{"compound": "free-standing (01-11) film of 6 cation layers cut from hexagonal (P-3m1) La2O3", "system": "indexed on a 3.9 × 3.9 × 6.1 Å cell, 2×1 cell, with 1 × (O replaced by 2 F) on each face per 55 Å² cell", "method": "LDA on r2SCAN+rVV10 geometries", "remark": "not checked against measurements", "specific surface energy (mean of both faces, relative to the crystal and free HF and H2O at 0 K) [J/m²]": -0.07, "energy relative to the bulk hexagonal (P-3m1) phase and free HF and H2O at 0 K [meV per cation]": -21.3, "energy of the exchange reaction between the bare film and HF, evolving H2O, per O replaced by 2 F (negative if exothermic) [eV]": -3.176, "size of the vacuum-level shift from one face to the other [eV]": 0.00}
{"compound": "Sn-doped tetragonal ZrO2 (P42/nmc) with 37.5% of the cation sites substituted", "system": "zero stress, one Zr20Sn12O64 special quasirandom structure (SQS)", "method": "r2SCAN+rVV10", "V per cation [Å³]": 34.40}
{"compound": "diffusion of the Ni self-interstitial along the coincidence interface of Si-terminated NiSi2(111) with Ti-terminated TiN(111)", "system": "7:12 lattice match, 10.9° rotation, strains of -2.8% and -2.8% in TiN", "method": "PBEsol", "remark": "the same calculation in r2SCAN missed its lab check; an idealized interface", "defect segregation energy, E_seg, from the NiSi2 bulk to the boundary (negative for attraction) [eV]": -1.71}
{"compound": "the reaction 1/3 Ru3(CO)12(g) → Ru(s) + 4 CO(g)", "method": "r2SCAN+rVV10//rev-vdW-DF2", "remark": "this method missed its lab check, putting depositions too far uphill", "ZPE-uncorrected reaction energy (electronic energies only) [eV]": 3.44, "Gibbs reaction energy at 200 °C, all gases at 1 bar each [eV]": 0.64, "Gibbs reaction energy at 300 °C, all gases at 1 bar each [eV]": 0.11, "Gibbs reaction energy at 400 °C, all gases at 1 bar each [eV]": -0.41}
{"compound": "aqueous cleavage of the Sn-O bond of Sn(CH3)(OH)2-OSn(OH)2CH3 (a cluster model of a tin-oxo resist) by H2PO4⁻", "system": "3 extra explicit H2O, [etchant] = 1 M, incoming ligand coordinates to the metal first", "method": "PBE0-D3(BJ)/SMD//B3LYP-D4", "remark": "this method missed its lab check; in ωB97M-V/SMD it lies below a neighboring minimum, so is no barrier from that side; includes the metal's uptake of water; the metal may hold too few waters; forms with a further bridge, which can be much lower, were left out", "ΔG of TS2 vs. separated reactants (H transfer, 25 °C) [kJ mol⁻¹]": -37.0}
{"compound": "methylated amorphous SiO2 (a model of SiOCH), with 2.8 Si-CH3 and 1.4 OH per nm²", "system": "PCl3 adsorbed, 1.45 nm² cell", "method": "rev-vdW-DF2//r2SCAN+rVV10", "remark": "not checked against measurements; one patch of a glass that a learned potential made; the slab may have a lower form", "energy change on adsorption of the intact molecule (negative if bound) [eV]": -0.48}
{"compound": "an isolated pair of neutral Y and Tl atoms", "system": "lowest electronic state found", "method": "scalar-relativistic r2SCAN", "HOMO level at 1.4 Å separation [eV]": -3.62, "HOMO level at 1.5 Å separation [eV]": -3.67, "HOMO level at 1.6 Å separation [eV]": -3.68, "HOMO level at 1.8 Å separation [eV]": -3.59, "HOMO level at 2 Å separation [eV]": -3.42, "HOMO level at 2.2 Å separation [eV]": -3.84}
{"compound": "a single Ru adatom on two layers of pseudomorphic Pd on Mo(110)", "method": "PBEsol", "remark": "the same calculation in r2SCAN+rVV10 missed its lab check on metal adatoms; the adatom is metastable, as it's lower once it enters or rearranges the surface; the adatom is partly embedded, or the surface buckles under it; probably depends on the cell's size; the added element's arrangement is assumed", "adsorption energy relative to the free atom (negative = bound) [eV]": -5.164}